Task: estimate the r2SCAN + one-dimensional multiphonon theory with HSE06 coupling result for a vacancy of P in zinc-blende GaP [F-43m] (net spin 0 μB at charge -1 and 1 μB at charge -2) (remark: one charge is never the lowest (negative U); such values missed their lab check badly, and real capture can be far faster).
Answer: direct multiphonon capture cross-section at 300 K (electron capture at charge -1) 1.2e-17 cm²

Task: estimate the DD-PBE0 on HSE06 geometries result for Nb on Hf's site next to Zr on Hf's site in monoclinic HfO2 [P21/c] (charge 0, spin 1/2, about C1 symmetry).
Answer: net spin on all the Hf atoms 0.03 electrons, net spin on all the Nb atoms 0.77 electrons, net spin on all the O atoms 0.19 electrons and net spin on all the Zr atoms 0.01 electrons

Q: What does harmonic transition-state theory on rev-vdW-DF2 give for the reaction Al(CH3CH(CH2)CH3)(iPr-amd)* → Al(CH3CH(CH2)CH3)* + iPr-amd* on Al-terminated Ni2Al3(10-11) (iPr-amd: N,N'-diisopropylacetamidinate) (remark: this method missed its lab check on barriers)?
A: The log10 of the forward rate constant in s⁻¹ (200 °C) is 2.2, the log10 of the forward rate constant in s⁻¹ (300 °C) is 4.4, the log10 of the forward rate constant in s⁻¹ (400 °C) is 5.9 and the log10 of the backward rate constant in s⁻¹ (300 °C, per site at unit coverages) is 1.8.

Task: estimate the r2SCAN meta-GGA result for Al on Zn's site in wurtzite ZnO [P63mc] (charge +1, C3v symmetry, atom: the defect's Al, with 4 O as neighbours).
Answer: single-atom (Einstein) wavenumber (stiffest axis, with all other atoms held) 505 cm-1, single-atom (Einstein) wavenumber (middle axis, with all other atoms held) 504 cm-1 and single-atom (Einstein) wavenumber (softest axis, with all other atoms held) 491 cm-1

Q: What does harmonic transition-state theory on rev-vdW-DF2 give for the reaction Rh(MeCp)(chd)* → Rh(cyclo[CH2CHCHCHCHCH])(MeCp)* + H* on Rh(111) precovered with 10.2 H per nm² (1.57 nm² cell, chd: 1,3-cyclohexadiene) (remark: this method missed its lab check on clean surfaces' barriers; any barrier to entering the layer is left out; may be too fast, as any rise to the separated fragments isn't counted)?
A: The log10 of the reaction probability per collision from the gas (300 °C, if the layer doesn't block it) is -0.1.

Q: What does r2SCAN + Landauer transport give for C substituting for Si at the Σ9 (221)[11̄0] symmetric tilt grain boundary of fluorite CoSi₂ (2.36 solute atoms per nm²) (remark: this method missed its lab check on pure metals' clean boundaries; may not be converged)?
A: The specific resistance added to the clean boundary's is 0.56 fΩ m², the specific resistance is 2.54 fΩ m², the mean electron reflection probability is 67.3 % and the Landauer conductance per area is 0.2654 ×10¹⁵ S/m².

Q: What does LAK with a full core hole on r2SCAN geometries give for an O atom (neighbours Ga at 1.96 Å (which has 4 O), In at 2.19 Å (5 O), In at 2.21 Å (5 O), In at 2.25 Å (5 O); 2.71 Å from the defect) at an O vacancy (charge +2; the missing O was bonded to 2 In, 1 Ga and 1 Zn; nearest metals Ga at 2.1 Å, In at 2.2 Å, In at 2.7 Å, Zn at 2.9 Å and Ga at 3.1 Å) in a-InGaZnO₄ at a low density of 4.75 g/cm³ (1 eV broadening, energy scale calibrated to ZnO's measured peak) (remark: not checked against measurements; a learned potential made the glass; includes a lasting rearrangement of the glass)?
A: The peak cross-section of the O K-edge absorption (1st of 3 peaks) is 1.43 Mb, the peak cross-section of the O K-edge absorption (2nd of 3 peaks) is 0.81 Mb and the peak cross-section of the O K-edge absorption (3rd of 3 peaks) is 0.52 Mb.

Task: estimate the r2SCAN ΔSCF on r2SCAN+rVV10 geometries result for an Al atom (bonded to 3 Cl, and to O of the surface) of intact adsorbed AlCl3 on hydroxylated anatase TiO₂(001) slab with 4.7 terminally bound OH per nm² of surface (coverage 0.78 per nm²) (remark: not checked against measurements; the real surface's full reconstruction is left out).
Answer: core-level Al 2p3/2 binding-energy shift (relative to Al bonded to 3 Cl in gaseous AlCl3) -2.41 eV, initial-state part of the Al 2p3/2 shift (relative to Al bonded to 3 Cl in gaseous AlCl3) -1.20 eV and final-state (screening) part of the Al 2p3/2 shift (relative to Al bonded to 3 Cl in gaseous AlCl3) -1.21 eV

Task: estimate the LAK with a full core hole on r2SCAN geometries result for an O atom (neighbours Ga at 1.81 Å (which has 4 O), Zn at 1.90 Å (4 O), Zn at 1.95 Å (5 O)) in amorphous Ga-Zn oxide (Ga:Zn = 1:2) (defect-free, quenched sample 2, 1 eV broadening, energy scale calibrated to ZnO's measured peak) (remark: such values missed their lab check; a learned potential made the glass).
Answer: onset of the O K-edge absorption (where the cross-section reaches 0.25 Mb) 532.21 eV, centroid of the O K-edge absorption (over 528 to 548 eV) 538.50 eV and peak energy of the O K-edge absorption (the only peak) 534.5 eV

Q: What does RPBE give for Au at the coincidence-site interface joining Mo(001) to TiN(001) (one solute atom per 0.79 nm², matched at 8:9 surface cells, rotated by 45°, TiN strained by -0.7% and -0.7%) (remark: the same calculation in r2SCAN missed its lab check; an idealized interface, with no sites tried inside the TiN)?
A: The Rice-Wang change in the work of separation per solute atom (negative if embrittling) (solute on the Mo fracture surface) is 0.01 eV.

Q: What does r2SCAN meta-GGA give for Co diffusing by the vacancy mechanism in AlOs [Pm3̄m] (on Al's site, paired with a vacancy of Al, rich limits set by the pure elements or spontaneous vacancies, ignoring other compounds) (remark: this method missed its lab check; an upper bound; diffusion in real samples may be far faster)?
A: The activation energy of diffusion with equilibrium vacancies (Os-rich) is 6.11 eV and the activation energy of diffusion with equilibrium vacancies (Al-rich) is 6.99 eV.

Task: estimate the r2SCAN meta-GGA result for an In atom (bonded to 5 O and 1 H; to 6 O without the defect; 2.04 Å from the defect) at an O vacancy holding two H (charge +2; as one H on metal and a hydroxyl; the missing O was bonded to 3 In; nearest metals In at 2.2 Å, In at 2.3 Å, In at 2.4 Å, In at 3.2 Å and In at 3.2 Å) in amorphous In2O3 (remark: such values missed their lab check, which had only other elements; a learned potential made the glass; the sign means little, as η is near 1).
Answer: quadrupole coupling C_Q of ¹¹⁵In 131 MHz and field-gradient asymmetry η 0.90

Task: estimate the HSE06 on r2SCAN geometries result for a hydroxyl's H at interstitial H (charge +1) in amorphous mixed oxide of indium, gallium and zinc in the atomic proportions 3:1:2 (remark: such values missed their lab check, which had only other elements; a learned potential made the glass; some sites aren't minima in HSE06; some sites include a lasting rearrangement of the glass).
Answer: size of the quadrupole coupling C_Q of ²H (mean over the 6 sites where its O is bonded to 3 In) 0.251 MHz

Q: What does r2SCAN+rVV10 give for Mg in place of Ti at the 180° domain wall on (100) in tetragonal BaTiO3 (with a and b clamped to SrTiO3, charge -2, defect at (0.5, 0.5, 0.5) of the non-polar parent's cell, one defect per 65 Å² of wall)?
A: The shortest bond of Mg (at its best place at the wall) is 2.03 Å, the Bader charge of Mg (at its best place at the wall) is 1.75 e, the shortest bond of Mg (in its preferred domain) is 2.03 Å and the Bader charge of Mg (in its preferred domain) is 1.75 e.

Q: What does LAK on r2SCAN geometries give for 4H-SiC (P63mc) with Be on 2.78% of the Si sites (1.3×10²¹ cm⁻³) (periodic array of neutral dopants, site beside 4 C (hexagonal), at the undoped r2SCAN lattice, site symmetry 3m, no spin-orbit coupling) (remark: not checked against measurements; another form is close in energy, and other methods may prefer it)?
A: The shift of the valence band edge on doping (aligned at the host's cores) is 0.312 eV, the spectral weight kept by the valence band edge is 58 %, the share of the valence band edge on Be is 4.7 %, the spin splitting of the valence band edge (minority minus majority) is 0.150 eV, the shift of the conduction band edge on doping (aligned at the host's cores) is 0.133 eV and the spectral weight kept by the conduction band edge is 99 %.

Q: What does ωB97X-D3(BJ) give for the saddle point for the gas-phase SiH₂I₂ + Si₂Cl₆ → SiHI₂SiCl₃ + SiHCl₃ silylation reaction (singlet path)?
A: The Si-H distance (breaking bond) is 1.62 Å, the Si-H Mayer bond order (breaking bond) is 0.42, the Si-Si distance (breaking bond) is 2.79 Å, the Si-Si Mayer bond order (breaking bond) is 0.41, the Si-Si distance (forming bond) is 2.76 Å and the Si-Si Mayer bond order (forming bond) is 0.44.

Task: estimate the optB88-vdW//rev-vdW-DF2 result for Al(CH₃)F(ads) on Pt(111) (remark: the same calculation in rev-vdW-DF2 missed its lab check; a bond is so stretched that an adsorbate may be little more than its pieces; some starts fell apart, so it may be short-lived).
Answer: formation energy (against Al(s), CH4(g), HF(g) and H2(g)) -3.30 eV

Task: estimate the rev-vdW-DF2//r2SCAN+rVV10 result for the reaction In (adatom) + Si (top layer) → In (top layer) + Si (adatom) (an adatom's exchange into the top layer) on clean silicon (001) 2×1 surface under an equibiaxial in-plane strain of +1.5% (2.44 nm² cell) (remark: not checked against measurements; its electronic state is in doubt).
Answer: reaction energy 0.77 eV

Task: estimate the PBE0-D3(BJ) on r2SCAN+rVV10 geometries result for the reaction Te-O + NH3 → Te-NH2 + H-O of one molecule with one Te-O bond in TeO₂ (amorphous) (lowest found in a search over such bonds) (remark: barely checked against measurements; a learned potential made the glass; probably about 0.2 eV too low, to judge by coupled cluster on molecules).
Answer: transition-state energy (relative to the free gas and the empty glass) 0.55 eV

Task: estimate the r2SCAN+rVV10 result for polar orthorhombic (Pca21) HfO2 with Se on 3.12% of the anion sites (stress-free, Hf32O62Se2 cell, uniform polarization reversal with the polar and spacer layers swapping roles) (remark: this method missed its lab check; real films switch at far lower fields).
Answer: intrinsic coercive field from the path's steepest slope (forward) 16.8 MV/cm and intrinsic coercive field from the path's steepest slope (backward) 12.1 MV/cm

Q: What does DD-PBE0 on HSE06 geometries give for substitutional S on the O site (SO) in monoclinic Ga₂O₃ (charge +1, spin 1/2, on the O site with 3 Ga at a mean 1.91 Å, about C1 symmetry, nucleus: Ga with 4 O at 1.82 to 1.87 Å, 2.98 Å from the atom with the most spin) (remark: this charge is never the stable one; the isotropic part lacks core polarization)?
A: The isotropic ⁶⁹Ga hyperfine coupling a is -34.2 MHz and the axial ⁶⁹Ga hyperfine coupling b (A∥ = a + 2b) is -0.90 MHz.

Q: What does r2SCAN+rVV10 give for a top Al atom (originally bonded to 3 F and 3 O) carrying 3 CH3COO (the surface has 3 F fewer) on fluorinated α-Al₂O₃(0001), θ(F) = 10.2 nm⁻² (in a rebuilt form of the surface, 1.37 nm² cell) (remark: the surface has many rebuilt forms, and lower ones may exist)?
A: The Bader charge of the Al atom is 2.61 e, the total Bader charge of the ligands is -2.57 e, the outward displacement of the Al atom is 0.14 Å, the length of the Al atom's shortest bond to the surface is 1.84 Å and the number of the Al atom's remaining bonds to the surface is 3.

Q: What does DFT (PBEsol) give for the polar Pca2₁ phase of HfO₂ with 12.5 cat.% La and compensating vacancies on 3.12% of O sites, the La filling adjacent cation planes perpendicular to b in turn (stress-free, Hf28La4O62 cell, single domain, axis 1 the long one and 3 along the polarization as counted from fluorite) (remark: not checked against measurements)?
A: The elastic constant C11 is 322 GPa, the elastic constant C22 is 343 GPa, the elastic constant C33 is 349 GPa, the elastic constant C23 is 121 GPa, the elastic constant C13 is 111 GPa and the elastic constant C12 is 133 GPa.

Q: What does r2SCAN ΔSCF on HSE06 geometries give for an O atom (bonded to 1 Ga at 1.85 Å, 1 Zn at 1.96 Å and 1 In at 2.15 Å; 2.6 Å from the defect's centre; 5.2 Å into the amorphous InGaZnO4 from the interface) at an O vacancy (charge 0; 6.3 Å into the amorphous InGaZnO4 from the interface) in a stack of a-HfO₂/a-InGaZnO₄ stack (remark: atoms' shifts narrowly missed their lab check; one small model of the interface; includes a wider rearrangement of the stack)?
A: The core-level O 1s binding-energy shift (relative to the same atom without the defect) is -0.21 eV.

Q: What does PBEsol on HSE06 geometries give for an N dangling bond (backed by two Si) with O in place of the N (charge 0; 0.1 Å into the amorphous SiO2 from the interface; nearest its centre are O at 0.0 Å, Si at 1.6 Å and Si at 1.6 Å) in a stack of N-incorporated SiO₂ on Si(110) (remark: atoms' shifts narrowly missed their lab check; one small model of the interface)?
A: The initial-state Si 2p binding-energy shift caused by the defect (one atom 3.8 Å from the defect's centre, the higher in value of 2 sorts there) is 0.02 eV and the initial-state Si 2p binding-energy shift caused by the defect (one atom 3.9 Å from the defect's centre) is 0.00 eV.

Q: What does PBEsol on HSE06 geometries give for a Si dangling bond (backed by two N and one O) (charge +1; 3.6 Å into the amorphous Si2N2O from the interface; nearest its centre are Si at 0.0 Å, N at 1.6 Å and O at 1.7 Å) in a stack of Si2N2O on Si(001) (remark: atoms' shifts narrowly missed their lab check; one small model of the interface)?
A: The initial-state Si 2p binding-energy shift caused by the defect (one atom 0.0 Å from the defect's centre) is 1.51 eV, the initial-state N 1s binding-energy shift caused by the defect (one atom 1.6 Å from the defect's centre) is 0.81 eV, the initial-state O 1s binding-energy shift caused by the defect (one atom 1.7 Å from the defect's centre) is 0.98 eV, the initial-state N 1s binding-energy shift caused by the defect (one atom 1.7 Å from the defect's centre) is 0.71 eV, the initial-state N 1s binding-energy shift caused by the defect (one atom 1.9 Å from the defect's centre) is 2.01 eV and the initial-state Si 2p binding-energy shift caused by the defect (one atom 2.4 Å from the defect's centre) is 1.04 eV.

Q: What does r2SCAN meta-GGA give for a Zn atom (bonded to 4 O; 2.14 Å from the defect) at interstitial H (charge -1; as a hydroxyl; nearest metals Zn at 2.1 Å, Zn at 2.4 Å, In at 2.7 Å, In at 2.8 Å and In at 2.9 Å) in amorphous In-Zn oxide (In:Zn = 2:1) (remark: not checked against measurements; a learned potential made the glass; it may ionize in a larger cell; metals trap two of the electrons, and in HSE06 such forms are almost never as stable as charge +1; without the cell's charged background, about 0.2 eV higher per unit of positive charge; with the core hole its sign may differ)?
A: The initial-state Zn 1s binding-energy shift (relative to its element's mean in the defect-free film) is 0.17 eV and the initial-state Zn 1s binding-energy shift (relative to the same atom without the defect) is 0.13 eV.

Q: What does harmonic transition-state theory on RPBE//rev-vdW-DF2 give for the reaction SiH2I2* → SiH2I* + I* on Si-terminated TaSi2(10-12) precovered with 11.8 Si per nm² (1.53 nm² cell) (remark: the reactant is unbound in this method, so this means little)?
A: The log10 of the forward rate constant in s⁻¹ (200 °C) is 5.4, the log10 of the forward rate constant in s⁻¹ (300 °C) is 6.7 and the log10 of the forward rate constant in s⁻¹ (400 °C) is 7.5.

Task: estimate the r2SCAN on HSE06 geometries result for Al on Hf's site next to N on O's site in HfZrO4 [Pc] (polar orthorhombic phase, Hf and Zr in alternate (001) planes, charge -1, spin 1/2, on the O site with 2 Hf and 1 Zr at a mean 2.11 Å, about C1 symmetry) (remark: this charge is never the stable one).
Answer: net spin on all the Al atoms -0.01 electrons, net spin on all the Hf atoms -0.01 electrons, net spin on all the N atoms 0.85 electrons, net spin on all the O atoms 0.16 electrons and net spin on all the Zr atoms -0.01 electrons

Task: estimate the RPBE on rescaled r2SCAN geometries result for the Ru-N pair (Ru on Al's site and interstitial N) in Al [Fm-3m] (108-site supercell, 4.29 Å apart, sharing 1 host neighbour, N beside 4 Al) (remark: not checked against measurements; may not be converged with the k-mesh).
Answer: binding energy (positive if they attract) 0.022 eV

Q: What does LAK + Landauer transport give for Cl at the symmetric (112̄3)[11̄00] tilt GB in Ru (hcp) (substituting for Ru, 3.63 solute atoms per nm²) (remark: the same calculation in r2SCAN missed its lab check on pure metals' clean boundaries; the solute changed the boundary's structure; may not be converged)?
A: The specific resistance added to the clean boundary's is 0.15 fΩ m², the specific resistance is 0.807 fΩ m², the mean electron reflection probability is 58.5 % and the Landauer conductance per area is 0.7252 ×10¹⁵ S/m².

Task: estimate the HISS result for a Si dangling bond (backed by three Si, a centre of the Pb family) with P in place of the Si near the interface of SiO₂ on Si₀.₇₅Ge₀.₂₅(110) with the in-plane lattice parameter of the Si₀.₇₅Ge₀.₂₅ fixed to that of Si (0.8 Å into the Si0.75Ge0.25 from interface 2) (remark: one site in one model; shallow levels aren't counted).
Answer: stable charge across the gap of Si0.75Ge0.25 0.00 e